DFT results

According to r2SCAN+rVV10 shifted to the HSE06 gap, CsPaCl₅ (No. 15) has a zero-frequency electronic refractive index of 1.70, an electronic part of the relative permittivity (ε_el) of 2.88, a refractive index n (λ = 589 nm) of 1.72, a static electronic birefringence of 0.059, a double refraction for 589 nm light of 0.063 and an Abbe value of 45. At the r2SCAN+rVV10 level, SrAu3Sb2 (P-1) shows a main component V_zz of the EFG tensor at Sr of -1.71 ×10²¹ V/m², an electric field gradient asymmetry η at the strontium nucleus of 0.35, a Sr quadrupolar coupling constant C_Q (absolute value) of 12.6 MHz and a highest Sr NQR frequency of 2.08 MHz. At the r2SCAN+rVV10 level, Ce₂NiSiI₂ (No. 156) shows a hole effective mass in the ab plane of 0.84 m_e. At the r²SCAN level, LaMgZnAl (No. 216) shows an optical reflectivity R at 450 nm of 65 %, an optical reflectivity R at 550 nm of 61 %, an optical reflectivity R at 633 nm of 58 % and an optical reflectivity R at 650 nm of 59 %.